First-principles data

At the r2SCAN level, gamma-Ca₃O₈P₂(0001) shows a surface energy of 0.75 J/m².